When IrCu2 [P-3m1] is calculated with PET-MAD-S 1.6 (machine-learned potential), the G<sub>VRH</sub> is 86.29 GPa, the Young's modulus (Voigt–Reuss–Hill average) is 223.9 GPa, the elastic stiffness coefficient c<sub>11</sub> is 358.0 GPa, the elastic stiffness coefficient c<sub>12</sub> is 134.1 GPa, the elastic stiffness coefficient c<sub>13</sub> is 105.8 GPa and the elastic stiffness coefficient c<sub>33</sub> is 269.9 GPa.
When Y<sub>2</sub>H<sub>2</sub>O<sub>2</sub>SeS [#6] is calculated with SevenNet-0 (machine-learned potential), the G<sub>VRH</sub> is 13.37 GPa, the Young's modulus (Voigt–Reuss–Hill average) is 36.99 GPa, the Poisson's ratio from the Hill-averaged bulk and shear moduli is 0.383, the polycrystalline longitudinal sound velocity is 4.422 km/s, the aggregate shear-wave velocity V<sub>S</sub> is 1.924 km/s and the Debye temperature derived from elastic moduli is 244.4 K.
We ran MACE-MPA-0 (machine-learned potential) on InB<sub>2</sub>AsSb<sub>2</sub> [#156] and found that its G<sub>VRH</sub> is 12.20 GPa, its Young's modulus (Voigt–Reuss–Hill average) is 33.35 GPa, its elastic stiffness coefficient c<sub>11</sub> is 100.6 GPa, its elastic stiffness coefficient c<sub>12</sub> is 46.52 GPa, its elastic stiffness coefficient c<sub>13</sub> is 17.06 GPa and its elastic stiffness coefficient c<sub>33</sub> is 49.11 GPa.
We ran PET-OMAD-S (machine-learned potential) on MgScCuSn [#216] and found that its G<sub>VRH</sub> is 22.64 GPa, its Young's modulus (Voigt–Reuss–Hill average) is 61.40 GPa, its elastic stiffness coefficient c<sub>11</sub> is 83.06 GPa, its elastic stiffness coefficient c<sub>12</sub> is 64.90 GPa, its elastic stiffness coefficient c<sub>44</sub> is 41.01 GPa and its Poisson's ratio from the Hill-averaged bulk and shear moduli is 0.356.
We ran MACE-MPA-0 (machine-learned potential) on NbCd<sub>2</sub> [#191] and found that its G<sub>VRH</sub> is 43.00 GPa, its Young's modulus (Voigt–Reuss–Hill average) is 113.4 GPa, its elastic stiffness coefficient c<sub>11</sub> is 172.9 GPa, its elastic stiffness coefficient c<sub>12</sub> is 80.53 GPa, its elastic stiffness coefficient c<sub>13</sub> is 62.93 GPa and its elastic stiffness coefficient c<sub>33</sub> is 179.0 GPa.
We ran MACE-MPA-0 (machine-learned potential) on Sc<sub>3</sub>Pt<sub>2</sub>Zn [#123] and found that its G<sub>VRH</sub> is 44.96 GPa, its Young's modulus (Voigt–Reuss–Hill average) is 118.2 GPa, its elastic stiffness coefficient c<sub>11</sub> is 144.8 GPa, its elastic stiffness coefficient c<sub>12</sub> is 92.73 GPa, its elastic stiffness coefficient c<sub>13</sub> is 80.89 GPa and its elastic stiffness coefficient c<sub>33</sub> is 155.5 GPa.
When Al3PBiSb [P3m1] is calculated with PET-OMAD-S (machine-learned potential), the G<sub>VRH</sub> is 25.60 GPa, the Young's modulus (Voigt–Reuss–Hill average) is 66.46 GPa, the elastic stiffness coefficient c<sub>11</sub> is 89.74 GPa, the elastic stiffness coefficient c<sub>12</sub> is 37.84 GPa, the elastic stiffness coefficient c<sub>13</sub> is 32.96 GPa and the elastic stiffness coefficient c<sub>33</sub> is 106.7 GPa.
When La<sub>2</sub>PtTe [#166] is calculated with PET-OMat-S (machine-learned potential), the G<sub>VRH</sub> is 21.16 GPa, the Young's modulus (Voigt–Reuss–Hill average) is 56.32 GPa, the elastic stiffness coefficient c<sub>11</sub> is 76.88 GPa, the elastic stiffness coefficient c<sub>12</sub> is 37.93 GPa, the elastic stiffness coefficient c<sub>13</sub> is 44.61 GPa and the elastic stiffness coefficient c<sub>33</sub> is 94.97 GPa.
When ordered Hf<sub>0.5</sub>Ti<sub>1.5</sub>Ge [#107] is calculated with PET-OMAD-S (machine-learned potential), the G<sub>VRH</sub> is 56.69 GPa, the Young's modulus (Voigt–Reuss–Hill average) is 147.6 GPa, the elastic stiffness coefficient c<sub>11</sub> is 156.4 GPa, the elastic stiffness coefficient c<sub>12</sub> is 122.9 GPa, the elastic stiffness coefficient c<sub>13</sub> is 76.92 GPa and the elastic stiffness coefficient c<sub>33</sub> is 258.9 GPa.
When Cs<sub>3</sub>TaO<sub>8</sub> [#121] is calculated with PET-OMAD-S (machine-learned potential), the G<sub>VRH</sub> is 11.05 GPa, the Young's modulus (Voigt–Reuss–Hill average) is 29.54 GPa, the elastic stiffness coefficient c<sub>11</sub> is 64.57 GPa, the elastic stiffness coefficient c<sub>12</sub> is 22.31 GPa, the elastic stiffness coefficient c<sub>13</sub> is 16.99 GPa and the elastic stiffness coefficient c<sub>33</sub> is 38.70 GPa.
We ran SevenNet-0 (machine-learned potential) on PdAlO<sub>2</sub> [#166] and found that its G<sub>VRH</sub> is 78.31 GPa, its Young's modulus (Voigt–Reuss–Hill average) is 208.0 GPa, its elastic stiffness coefficient c<sub>11</sub> is 306.3 GPa, its elastic stiffness coefficient c<sub>12</sub> is 133.5 GPa, its elastic stiffness coefficient c<sub>13</sub> is 105.5 GPa and its elastic stiffness coefficient c<sub>33</sub> is 553.1 GPa.
We ran PET-OMAD-S (machine-learned potential) on ordered Sn<sub>0.125</sub>Si<sub>0.875</sub> [#35] and found that its G<sub>VRH</sub> is 33.49 GPa, its Young's modulus (Voigt–Reuss–Hill average) is 87.23 GPa, its Poisson's ratio from the Hill-averaged bulk and shear moduli is 0.302, its theoretical Vickers hardness (H<sub>v</sub>, empirical model) is 5.058 GPa, its polycrystalline longitudinal sound velocity is 6.411 km/s and its aggregate shear-wave velocity V<sub>S</sub> is 3.414 km/s.
When Hg<sub>2</sub>Zn<sub>3</sub>SSe<sub>4</sub> [#160] is calculated with PET-OMAD-S (machine-learned potential), the G<sub>VRH</sub> is 20.15 GPa, the Young's modulus (Voigt–Reuss–Hill average) is 54.16 GPa, the elastic stiffness coefficient c<sub>11</sub> is 87.94 GPa, the elastic stiffness coefficient c<sub>12</sub> is 41.77 GPa, the elastic stiffness coefficient c<sub>13</sub> is 39.26 GPa and the elastic stiffness coefficient c<sub>33</sub> is 105.7 GPa.
We ran SevenNet-0 (machine-learned potential) on Zr4TiVN6 [P3m1] and found that its G<sub>VRH</sub> is 81.43 GPa, its Young's modulus (Voigt–Reuss–Hill average) is 220.8 GPa, its elastic stiffness coefficient c<sub>11</sub> is 356.1 GPa, its elastic stiffness coefficient c<sub>12</sub> is 204.0 GPa, its elastic stiffness coefficient c<sub>13</sub> is 208.5 GPa and its elastic stiffness coefficient c<sub>33</sub> is 339.5 GPa.
We ran SevenNet-0 (machine-learned potential) on Ga2Al2P3N [P3m1] and found that its G<sub>VRH</sub> is 32.14 GPa, its Young's modulus (Voigt–Reuss–Hill average) is 85.97 GPa, its elastic stiffness coefficient c<sub>11</sub> is 128.0 GPa, its elastic stiffness coefficient c<sub>12</sub> is 74.25 GPa, its elastic stiffness coefficient c<sub>13</sub> is 59.72 GPa and its elastic stiffness coefficient c<sub>33</sub> is 150.6 GPa.
When Ba<sub>3</sub>SrAsSe<sub>2</sub>I [#6] is calculated with DFT-PBEsol, the G<sub>VRH</sub> is 20.11 GPa, the Young's modulus (Voigt–Reuss–Hill average) is 50.69 GPa, the largest normal-mode wavenumber at the simulation cell's Brillouin-zone center is 149.4 cm^-1, the ΔH<sub>mix</sub> relative to Ba<sub>4</sub>AsSe<sub>2</sub>I (P2/m) and Sr<sub>4</sub>AsSe<sub>2</sub>I (P2/m) is 9.522 meV/atom, the Poisson's ratio from the Hill-averaged bulk and shear moduli is 0.260 and the polycrystalline longitudinal sound velocity is 3.530 km/s.
We ran PET-OMat-S (machine-learned potential) on RhCu<sub>2</sub>Al<sub>4</sub> [#65] and found that its G<sub>VRH</sub> is 76.75 GPa, its Young's modulus (Voigt–Reuss–Hill average) is 191.0 GPa, its Poisson's ratio from the Hill-averaged bulk and shear moduli is 0.244, its polycrystalline longitudinal sound velocity is 6.418 km/s, its aggregate shear-wave velocity V<sub>S</sub> is 3.732 km/s and its Debye temperature derived from elastic moduli is 505.0 K.
When MgCdTe2 [I-42d] is calculated with PET-OMAD-S (machine-learned potential), the G<sub>VRH</sub> is 10.98 GPa, the Young's modulus (Voigt–Reuss–Hill average) is 30.02 GPa, the elastic stiffness coefficient c<sub>11</sub> is 45.94 GPa, the elastic stiffness coefficient c<sub>12</sub> is 33.28 GPa, the elastic stiffness coefficient c<sub>13</sub> is 33.54 GPa and the elastic stiffness coefficient c<sub>33</sub> is 46.61 GPa.
We ran PET-OMat-S (machine-learned potential) on TiWPtAl<sub>5</sub> [#25] and found that its G<sub>VRH</sub> is 81.34 GPa, its Young's modulus (Voigt–Reuss–Hill average) is 203.7 GPa, its Poisson's ratio from the Hill-averaged bulk and shear moduli is 0.252, its polycrystalline longitudinal sound velocity is 5.693 km/s, its aggregate shear-wave velocity V<sub>S</sub> is 3.278 km/s and its Debye temperature derived from elastic moduli is 435.6 K.
We ran MACE-MPA-0 (machine-learned potential) on LaHTeS [#6] and found that its G<sub>VRH</sub> is 13.30 GPa, its Young's modulus (Voigt–Reuss–Hill average) is 33.96 GPa, its largest normal-mode wavenumber at the simulation cell's Brillouin-zone center is 2540 cm^-1, its Poisson's ratio from the Hill-averaged bulk and shear moduli is 0.276, its polycrystalline longitudinal sound velocity is 3.055 km/s and its aggregate shear-wave velocity V<sub>S</sub> is 1.698 km/s.
When ordered GaP<sub>0.8</sub>As<sub>0.2</sub> [#44] is calculated with PET-OMAD-S (machine-learned potential), the G<sub>VRH</sub> is 43.77 GPa, the Young's modulus (Voigt–Reuss–Hill average) is 109.9 GPa, the Poisson's ratio from the Hill-averaged bulk and shear moduli is 0.255, the theoretical Vickers hardness (H<sub>v</sub>, empirical model) is 6.609 GPa, the polycrystalline longitudinal sound velocity is 5.494 km/s and the aggregate shear-wave velocity V<sub>S</sub> is 3.148 km/s.
When Co<sub>7</sub>Au [#225] is calculated with MACE-MPA-0 (machine-learned potential), the G<sub>VRH</sub> is 96.41 GPa, the Young's modulus (Voigt–Reuss–Hill average) is 247.5 GPa, the elastic stiffness coefficient c<sub>11</sub> is 273.2 GPa, the elastic stiffness coefficient c<sub>12</sub> is 149.5 GPa, the elastic stiffness coefficient c<sub>44</sub> is 129.8 GPa and the Poisson's ratio from the Hill-averaged bulk and shear moduli is 0.284.
We ran PET-OMat-S (machine-learned potential) on Pb<sub>3</sub>MoO<sub>6</sub> [#148] and found that its G<sub>VRH</sub> is 17.51 GPa, its Young's modulus (Voigt–Reuss–Hill average) is 48.86 GPa, its elastic stiffness coefficient c<sub>11</sub> is 100.1 GPa, its elastic stiffness coefficient c<sub>12</sub> is 61.91 GPa, its elastic stiffness coefficient c<sub>13</sub> is 69.26 GPa and its elastic stiffness coefficient c<sub>33</sub> is 100.5 GPa.
We ran PET-OMat-S (machine-learned potential) on Pt<sub>2</sub>Ag<sub>5</sub> [#12] and found that its G<sub>VRH</sub> is 35.55 GPa, its Young's modulus (Voigt–Reuss–Hill average) is 97.17 GPa, its Poisson's ratio from the Hill-averaged bulk and shear moduli is 0.367, its polycrystalline longitudinal sound velocity is 3.607 km/s, its aggregate shear-wave velocity V<sub>S</sub> is 1.655 km/s and its Debye temperature derived from elastic moduli is 216.0 K.